Sc6Cu17Al7 [Fm-3m], neutral Cu vacancy, Cu-rich
functional: r2SCAN
defect formation energy: -0.30 eV

BiAsTe3 [P21/m], neutral Te vacancy, Te-rich
functional: r²SCAN+rVV10
defect formation energy: 1.18 eV